Calculated properties

[r2SCAN] amorphous phase of InGaZnO4 (270 K/ps quench), In atom (bonded to 6 O; 2.68 Å from the defect) at interstitial H (charge +1; as a hydroxyl; nearest metals Ga at 2.4 Å, Ga at 2.6 Å, In at 2.7 Å, In at 2.8 Å and Ga at 2.9 Å) (remark: not checked against measurements; a learned potential made the glass; without the cell's charged background, about 0.2 eV higher per unit of positive charge; with the core hole its sign may differ): initial-state chemical shift of the In 1s binding energy from its mean in the defect-free film = 0.37 eV, ΔE_B(In 1s, initial state) with respect to the same site in the defect-free cell = 0.36 eV